Computed values

Si (silicon), H-Pd pair (Hᵢ–Pd_{Si}), charge -1, C1 but nearly Cs symmetry, local vibrational mode: the only one, mainly a stretch of Pd-H by HSE06 at r²SCAN's lattice (remark: the structure may be metastable in r2SCAN; the ground state's spin is unsure) => harmonic mode frequency ω (64-site supercell, Brillouin zone sampled at one point) 1879 1/cm
hydroxylated m-ZrO₂(1̄11) (4.5 μ-OH per nm²), band of the symmetric C-H stretch of CH3 bonded to Si (3 modes per cell) at the reacting site after the step O-H* + SiMe3(NMe2) → O-SiMe3* + HNMe2, 1.3 nm² surface cell by rev-vdW-DF2 (remark: such values missed their lab check in r2SCAN+rVV10; the product may have lower forms) => ω_harm (intensity-weighted mean) 2924 1/cm
ordered Hf₀.₅Zr₀.₅O₂ (space group No. 7), Si substitutional on Hf (Si_{Hf}), polar orthorhombic phase, Hf and Zr in alternate (001) planes, charge 0, C1 symmetry, local vibrational mode: the highest of 3 by PBEsol at r²SCAN's lattice (remark: its lab check passed, but had no case like this; the structure may be metastable in r2SCAN) => ω_harm 951 1/cm
amorphous SiO2 with 4.1 OH per nm², band of the O-H stretch of OH bonded to Si (one mode per cell) at the reacting site after the step O-H* + SiH3(NiPr2) → O-SiH3* + HNiPr2, 1.5 nm² cell by rev-vdW-DF2 (remark: such values missed their lab check in r2SCAN+rVV10; one small patch, and a learned potential made the glass; the product may have lower forms) => harmonic vibrational wavenumber ν̃ 3598 1/cm
(010) facet of beta-phase Ga₂O₃ hydroxylated to 5.8 terminal and 5.8 bridging OH sites per nm², band of the torsion of OH bonded to Ga (mixed with the skeletal bend at Ga bonded to four O; the lower in wavenumber of 2 such; 3 modes per cell), 1.4 nm² surface cell by rev-vdW-DF2 (remark: such values missed their lab check in r2SCAN+rVV10; less sure, as it couples to atoms that were held) => ω_harm (intensity-weighted mean) 423 1/cm
bixbyite indium oxide (space group No. 206), H-N pair (Hᵢ–N_{O}), charge 0, C1 symmetry, local vibrational mode: the 3rd highest of 4, a bend or wag of H across its bond to N by r2SCAN => ω_harm 792 1/cm
H/Ge(100)-(2×1) at 1 ML coverage (one H on each dimerized Ge), band of the bend of GeH bonded to three Ge (4 modes per cell) at the reacting site before the step Ge-H* + HfCl4 → Ge-HfCl3* + HCl, 1.3 nm² surface cell by PBEsol => ω_harm (intensity-weighted mean) 530 1/cm
clean Si0.25Ge0.75(001)-2×1, gain peak (mostly the symmetric Si-H stretch of SiH2 bonded to two Si) in the infrared difference spectrum (after less before, reacting groups only, field normal to the surface, 20 cm-1 line width) of the step Si2H6(g) → Si2H5* + H* (at the two atoms of one dimer (bare Si and bare Si)), 2.5 nm² surface cell by r²SCAN+rVV10 (remark: the product may have lower forms) => harmonic vibrational wavenumber ν̃ 2175 1/cm
gaseous BrO2, name: bromine dioxide by ωB97X-D3(BJ) => harmonic wavenumber of normal mode 1 of 3 in order of increasing frequency 353 1/cm, harmonic wavenumber of normal mode 2 of 3 in order of increasing frequency 916 1/cm, harmonic wavenumber of normal mode 3 of 3 in order of increasing frequency 962 1/cm
β-Si3N4(0001) with 6.0 NH2 and 6.0 NH per nm², band of the rock of NH2 bonded to Si (the lower in wavenumber of 2 such; 2 modes per cell) at the reacting site after the step N-H* + MoCl5 → N-MoCl4* + HCl, 1.5 nm² cell by r²SCAN+rVV10 (remark: such values missed their lab check in r2SCAN+rVV10; the product may have lower forms; less sure, as it couples to atoms that were held) => ω_harm (intensity-weighted mean) 791 1/cm, harmonic wavenumber after deuteration (H → D) 609 1/cm
monoclinic hafnium oxide (space group No. 14), W-Si pair (W_{Hf}–Si_{Hf}), charge +2, C1 symmetry, local vibrational mode: the 2nd highest of 2, mainly a stretch of O-Si by RPBE at r²SCAN's lattice (remark: its lab check passed, but had no case like this) => ω_harm 844 1/cm
bare Mo(110), band of the Ti-Cl stretch of Cl bonded to Mo and Ti (one mode per cell) at the reacting site after the step TiCl4 → TiCl3* + Cl*, 1.1 nm² cell by rev-vdW-DF2 (remark: such values missed their lab check in r2SCAN+rVV10; the product may have lower forms) => harmonic vibrational wavenumber ν̃ 350 1/cm
a-InGaZnO₄ surface at a coverage of 6.9 OH/nm², band of the bend of OH bonded to two Zn (the highest in wavenumber of 3 such; one mode per cell), 1.2 nm² surface cell by r²SCAN+rVV10 (remark: such values missed their lab check in r2SCAN+rVV10; one small patch, and a learned potential made the glass) => harmonic vibrational wavenumber ν̃ 770 1/cm, harmonic wavenumber after deuteration (H → D) 568 1/cm
zinc-blende SiGe (space group F-43m), interstitial B, an ordered alloy, charge -1, Cs symmetry, local vibrational mode: the 2nd highest of 5 found about its light atoms by RPBE at r²SCAN's lattice (remark: the defect has a further local mode, which wasn't calculated; may depend on the cell's size and k-points) => ω_harm 662 1/cm
α-Al2O3 (space group R-3c), C on Al's site next to Ga on Al's site, charge +1, C1 symmetry, local vibrational mode: the 3rd highest of 3, mostly of atoms other than the defect's C by RPBE at r²SCAN's lattice (remark: its lab check passed, but had no case like this) => ω_harm 1029 1/cm
gaseous ReI3⁺, quartet, cation of: rhenium triiodide by ωB97X-D3(BJ) => harmonic wavenumber of normal mode 1 of 6 in order of increasing frequency 33 1/cm, harmonic wavenumber of normal mode 2 of 6 in order of increasing frequency 55 1/cm, harmonic wavenumber of normal mode 3 of 6 in order of increasing frequency 55 1/cm, harmonic wavenumber of normal mode 4 of 6 in order of increasing frequency 214 1/cm, harmonic wavenumber of normal mode 5 of 6 in order of increasing frequency 292 1/cm, harmonic wavenumber of normal mode 6 of 6 in order of increasing frequency 292 1/cm
(101̄0) face of AlN whose topmost Al atoms each carry one NH₂ and whose topmost N atoms each carry one H, band of the antisymmetric Al-N stretch of NH bonded to three Al (mixed with the skeletal bend at NH bonded to three Al; one mode per cell) at the reacting site after the step N-H* + Hf(NEtMe)4 → N-Hf(NEtMe)3* + HNEtMe, 0.9 nm² surface cell by rev-vdW-DF2 (remark: the product may have lower forms) => harmonic vibrational wavenumber ν̃ 669 1/cm
GaN (gallium nitride), H-In pair (Hᵢ–In_{Ga}), charge +1, Cs symmetry, local vibrational mode: the 3rd highest of 6, a bend or wag of H across its bond to N by HSE06 at r²SCAN's lattice => ω_harm 899 1/cm
H-covered 3C-SiC(001)-2×1, band of the bend of SiH bonded to two C and Si (the higher in wavenumber of 2 such; one mode per cell) at the reacting site after the step CH3(g) + H* → CH4(g) (at a surface Si atom), 1.5 nm² surface cell by PBEsol (remark: the product may have lower forms; less sure, as it couples to atoms that were held) => harmonic vibrational wavenumber ν̃ 709 1/cm
gaseous GaHCl2⁻, doublet, anion of: dichlorohydridogallium by ωB97X-D3(BJ) => harmonic wavenumber of normal mode 1 of 6 in order of increasing frequency 116 1/cm, harmonic wavenumber of normal mode 2 of 6 in order of increasing frequency 313 1/cm, harmonic wavenumber of normal mode 3 of 6 in order of increasing frequency 314 1/cm, harmonic wavenumber of normal mode 4 of 6 in order of increasing frequency 532 1/cm, harmonic wavenumber of normal mode 5 of 6 in order of increasing frequency 561 1/cm, harmonic wavenumber of normal mode 6 of 6 in order of increasing frequency 1744 1/cm
gaseous [(LiI)2]⁻, doublet, rearranged, anion of: lithium iodide dimer by ωB97X-D3(BJ) => harmonic wavenumber of normal mode 1 of 6 in order of increasing frequency 49 1/cm, harmonic wavenumber of normal mode 2 of 6 in order of increasing frequency 85 1/cm, harmonic wavenumber of normal mode 3 of 6 in order of increasing frequency 101 1/cm, harmonic wavenumber of normal mode 4 of 6 in order of increasing frequency 131 1/cm, harmonic wavenumber of normal mode 5 of 6 in order of increasing frequency 340 1/cm, harmonic wavenumber of normal mode 6 of 6 in order of increasing frequency 566 1/cm